At the LAK level, LuRuB₄ (space group Pbam, no. 55) (r²SCAN geometry, c < a < b setting) shows a ballistic conductance per unit area across the (001) plane of 0.214 ×10¹⁵ S/m², a ballistic conductance per unit area across the (100) plane of 0.256 ×10¹⁵ S/m², a ballistic conductance per unit area across the (010) plane of 0.235 ×10¹⁵ S/m², a ballistic conductance per unit area across the (110) plane of 0.258 ×10¹⁵ S/m², a ballistic conductance per unit area across the (101) plane of 0.235 ×10¹⁵ S/m² and a ballistic conductance per unit area across the (011) plane of 0.221 ×10¹⁵ S/m².
According to r²SCAN, BaAu5 (space group P6/mmm) (r2SCAN structure) has a ballistic conductance per unit area across the (0001) plane of 0.687 ×10¹⁵ S/m², a ballistic conductance per unit area across the (101̄0) plane of 0.445 ×10¹⁵ S/m², a ballistic conductance per unit area across the (112̄0) plane of 0.466 ×10¹⁵ S/m² and a ballistic conductance per unit area across the (101̄1) plane of 0.632 ×10¹⁵ S/m².
According to HSE06, Li₂La₂Si₃ (space group Cmcm, no. 63) (relaxed using the r2SCAN functional, a the shortest axis and b the longest) has a ballistic conductance per unit area across the (001) plane of 0.101 ×10¹⁵ S/m², a ballistic conductance per unit area across the (100) plane of 0.101 ×10¹⁵ S/m², a ballistic conductance per unit area across the (010) plane of 0.0569 ×10¹⁵ S/m², a ballistic conductance per unit area across the (110) plane of 0.100 ×10¹⁵ S/m², a ballistic conductance per unit area across the (101) plane of 0.102 ×10¹⁵ S/m² and a ballistic conductance per unit area across the (011) plane of 0.0971 ×10¹⁵ S/m².
According to GGA-PBEsol, CaPtSb (space group Pnma, no. 62) (r²SCAN meta-GGA geometry, axes labelled c, a, b from longest to shortest) has a ballistic conductance per unit area across the (001) plane of 0.315 ×10¹⁵ S/m², a ballistic conductance per unit area across the (100) plane of 0.331 ×10¹⁵ S/m², a ballistic conductance per unit area across the (010) plane of 0.508 ×10¹⁵ S/m², a ballistic conductance per unit area across the (110) plane of 0.459 ×10¹⁵ S/m², a ballistic conductance per unit area across the (101) plane of 0.322 ×10¹⁵ S/m² and a ballistic conductance per unit area across the (011) plane of 0.469 ×10¹⁵ S/m².
According to HSE06, RuSb (space group Pnma, no. 62) (r²SCAN meta-GGA geometry, axes labelled c, a, b from longest to shortest) has a ballistic conductance per unit area across the (001) plane of 0.501 ×10¹⁵ S/m², a ballistic conductance per unit area across the (100) plane of 0.504 ×10¹⁵ S/m², a ballistic conductance per unit area across the (010) plane of 0.653 ×10¹⁵ S/m², a ballistic conductance per unit area across the (110) plane of 0.635 ×10¹⁵ S/m², a ballistic conductance per unit area across the (101) plane of 0.472 ×10¹⁵ S/m² and a ballistic conductance per unit area across the (011) plane of 0.652 ×10¹⁵ S/m².
At the LAK level, YCoAl₂ (space group Cmcm, no. 63) (relaxed using the r2SCAN functional, a the shortest axis and b the longest) shows a ballistic conductance per unit area across the (111) plane of 0.607 ×10¹⁵ S/m².
According to HSE06, RhSb (space group Pnma) (r2SCAN structure, axes b < a < c) has a ballistic conductance per unit area across the (001) plane of 0.347 ×10¹⁵ S/m², a ballistic conductance per unit area across the (100) plane of 0.336 ×10¹⁵ S/m², a ballistic conductance per unit area across the (010) plane of 0.378 ×10¹⁵ S/m², a ballistic conductance per unit area across the (110) plane of 0.377 ×10¹⁵ S/m², a ballistic conductance per unit area across the (101) plane of 0.362 ×10¹⁵ S/m² and a ballistic conductance per unit area across the (011) plane of 0.381 ×10¹⁵ S/m².
At the HSE06 level, Mg₂Ga (space group P6̄2c, no. 190) (r2SCAN-optimized geometry) shows a ballistic conductance per unit area across the (0001) plane of 0.402 ×10¹⁵ S/m², a ballistic conductance per unit area across the (101̄0) plane of 0.279 ×10¹⁵ S/m², a ballistic conductance per unit area across the (112̄0) plane of 0.279 ×10¹⁵ S/m² and a ballistic conductance per unit area across the (101̄1) plane of 0.366 ×10¹⁵ S/m².
According to LAK, La₂Pd₂In (space group P4/mbm, no. 127) (r2SCAN-optimized geometry) has a ballistic conductance per unit area across the (001) plane of 0.364 ×10¹⁵ S/m², a ballistic conductance per unit area across the (100) plane of 0.385 ×10¹⁵ S/m², a ballistic conductance per unit area across the (110) plane of 0.384 ×10¹⁵ S/m², a ballistic conductance per unit area across the (101) plane of 0.386 ×10¹⁵ S/m² and a ballistic conductance per unit area across the (111) plane of 0.396 ×10¹⁵ S/m².
At the r2SCAN with spin–orbit coupling level, NiAs-type NiBi (remark: not checked against measurements) shows a ballistic conductance per unit area across the (0001) plane of 0.711 ×10¹⁵ S/m², a ballistic conductance per unit area across the (101̄0) plane of 0.772 ×10¹⁵ S/m², a ballistic conductance per unit area across the (112̄0) plane of 0.790 ×10¹⁵ S/m², a ballistic conductance per unit area across the (101̄1) plane of 0.748 ×10¹⁵ S/m² and an orientation-averaged ballistic conductance per unit area of 0.746 ×10¹⁵ S/m².
At the r²SCAN level, CrB-type NbB (space group Cmcm) (remark: not checked against measurements) shows a ballistic conductance per unit area across the (001) plane of 0.574 ×10¹⁵ S/m², a ballistic conductance per unit area across the (100) plane of 0.451 ×10¹⁵ S/m², a ballistic conductance per unit area across the (010) plane of 0.562 ×10¹⁵ S/m², a ballistic conductance per unit area across the (110) plane of 0.465 ×10¹⁵ S/m², a ballistic conductance per unit area across the (101) plane of 0.501 ×10¹⁵ S/m² and a ballistic conductance per unit area across the (011) plane of 0.573 ×10¹⁵ S/m².
According to GGA-PBEsol, ZrPtSi (space group Pnma) (r2SCAN structure, axes b < a < c) has a ballistic conductance per unit area across the (001) plane of 0.0592 ×10¹⁵ S/m², a ballistic conductance per unit area across the (100) plane of 0.0523 ×10¹⁵ S/m², a ballistic conductance per unit area across the (010) plane of 0.0716 ×10¹⁵ S/m², a ballistic conductance per unit area across the (110) plane of 0.0688 ×10¹⁵ S/m², a ballistic conductance per unit area across the (101) plane of 0.0566 ×10¹⁵ S/m² and a ballistic conductance per unit area across the (011) plane of 0.0698 ×10¹⁵ S/m².
At the r2SCAN with spin–orbit coupling level, LaNi₂Ge₂ (space group I4/mmm, no. 139) (r2SCAN-optimized geometry) shows a ballistic conductance per unit area across the (001) plane of 0.659 ×10¹⁵ S/m², a ballistic conductance per unit area across the (100) plane of 0.605 ×10¹⁵ S/m², a ballistic conductance per unit area across the (110) plane of 0.592 ×10¹⁵ S/m², a ballistic conductance per unit area across the (101) plane of 0.658 ×10¹⁵ S/m² and a ballistic conductance per unit area across the (111) plane of 0.629 ×10¹⁵ S/m².
At the GGA-PBEsol level, BaRh₂P₂ (space group I4/mmm, no. 139) (r2SCAN-optimized geometry) shows a ballistic conductance per unit area across the (001) plane of 0.459 ×10¹⁵ S/m², a ballistic conductance per unit area across the (100) plane of 0.562 ×10¹⁵ S/m², a ballistic conductance per unit area across the (110) plane of 0.592 ×10¹⁵ S/m², a ballistic conductance per unit area across the (101) plane of 0.565 ×10¹⁵ S/m² and a ballistic conductance per unit area across the (111) plane of 0.592 ×10¹⁵ S/m².
At the LAK level, Y2B3C2 (space group Cmmm) (r2SCAN structure, axes a < c < b) shows a ballistic conductance per unit area across the (001) plane of 0.458 ×10¹⁵ S/m², a ballistic conductance per unit area across the (100) plane of 0.488 ×10¹⁵ S/m², a ballistic conductance per unit area across the (010) plane of 0.631 ×10¹⁵ S/m², a ballistic conductance per unit area across the (110) plane of 0.500 ×10¹⁵ S/m², a ballistic conductance per unit area across the (101) plane of 0.479 ×10¹⁵ S/m² and a ballistic conductance per unit area across the (011) plane of 0.472 ×10¹⁵ S/m².
According to HSE06, Sr₃Al₂Si₂ (space group Immm, no. 71) (r2SCAN-optimized geometry with lattice parameters a < b < c) has a ballistic conductance per unit area across the (001) plane of 0.0460 ×10¹⁵ S/m², a ballistic conductance per unit area across the (100) plane of 0.233 ×10¹⁵ S/m², a ballistic conductance per unit area across the (010) plane of 0.185 ×10¹⁵ S/m², a ballistic conductance per unit area across the (110) plane of 0.225 ×10¹⁵ S/m², a ballistic conductance per unit area across the (101) plane of 0.228 ×10¹⁵ S/m² and a ballistic conductance per unit area across the (011) plane of 0.180 ×10¹⁵ S/m².
At the HSE06 level, Cu3P (space group P-3m1) (r2SCAN structure) (remark: the lattice has imaginary phonons at 295 K in one or more functionals) shows a ballistic conductance per unit area across the (0001) plane of 0.389 ×10¹⁵ S/m², a ballistic conductance per unit area across the (101̄0) plane of 0.515 ×10¹⁵ S/m², a ballistic conductance per unit area across the (112̄0) plane of 0.504 ×10¹⁵ S/m² and a ballistic conductance per unit area across the (101̄1) plane of 0.512 ×10¹⁵ S/m².
At the LAK level, RbAu3Ga2 (space group Pnma) (r2SCAN structure, axes b < c < a) shows a ballistic conductance per unit area across the (111) plane of 0.266 ×10¹⁵ S/m².
At the TASK level, γ-MoNi₃ (with b the longer of the a and b axes) (remark: not checked against measurements) shows a ballistic conductance per unit area across the (001) plane of 0.391 ×10¹⁵ S/m², a ballistic conductance per unit area across the (100) plane of 0.466 ×10¹⁵ S/m², a ballistic conductance per unit area across the (010) plane of 1.21 ×10¹⁵ S/m², a ballistic conductance per unit area across the (110) plane of 0.834 ×10¹⁵ S/m², a ballistic conductance per unit area across the (101) plane of 0.456 ×10¹⁵ S/m² and a ballistic conductance per unit area across the (011) plane of 0.837 ×10¹⁵ S/m².
According to HSE06, CaPtGe (space group Pnma, no. 62) (r²SCAN meta-GGA geometry, axes labelled c, a, b from longest to shortest) has a ballistic conductance per unit area across the (111) plane of 0.455 ×10¹⁵ S/m².
According to LAK, Ir₃Sn₇ (space group Im3̄m, no. 229) (r2SCAN-optimized geometry) (remark: its Fermi surface is small, so slight doping could change this greatly) has a ballistic conductance per unit area across the (001) plane of 0.0150 ×10¹⁵ S/m², a ballistic conductance per unit area across the (110) plane of 0.0147 ×10¹⁵ S/m² and a ballistic conductance per unit area across the (111) plane of 0.0147 ×10¹⁵ S/m².
At the r2SCAN with spin–orbit coupling level, Y3Os8B6 (space group Fmmm) (r2SCAN structure, axes a < b < c) shows a ballistic conductance per unit area across the (001) plane of 0.341 ×10¹⁵ S/m², a ballistic conductance per unit area across the (100) plane of 0.370 ×10¹⁵ S/m², a ballistic conductance per unit area across the (010) plane of 0.285 ×10¹⁵ S/m², a ballistic conductance per unit area across the (110) plane of 0.361 ×10¹⁵ S/m², a ballistic conductance per unit area across the (101) plane of 0.372 ×10¹⁵ S/m² and a ballistic conductance per unit area across the (011) plane of 0.319 ×10¹⁵ S/m².
At the r2SCAN with spin–orbit coupling level, K₃Au₅Pb (space group Imma, no. 74) (relaxed using the r2SCAN functional, a the shortest axis and b the longest) shows a ballistic conductance per unit area across the (001) plane of 0.102 ×10¹⁵ S/m², a ballistic conductance per unit area across the (100) plane of 0.195 ×10¹⁵ S/m², a ballistic conductance per unit area across the (010) plane of 0.0860 ×10¹⁵ S/m², a ballistic conductance per unit area across the (110) plane of 0.191 ×10¹⁵ S/m², a ballistic conductance per unit area across the (101) plane of 0.176 ×10¹⁵ S/m² and a ballistic conductance per unit area across the (011) plane of 0.101 ×10¹⁵ S/m².
At the r²SCAN level, beta-Mo₂N (r2SCAN-optimized geometry) (remark: the lattice has imaginary phonons at 295 K in one or more functionals) shows a ballistic conductance per unit area across the (001) plane of 0.853 ×10¹⁵ S/m², a ballistic conductance per unit area across the (100) plane of 0.933 ×10¹⁵ S/m², a ballistic conductance per unit area across the (110) plane of 0.927 ×10¹⁵ S/m², a ballistic conductance per unit area across the (101) plane of 0.925 ×10¹⁵ S/m² and a ballistic conductance per unit area across the (111) plane of 0.929 ×10¹⁵ S/m².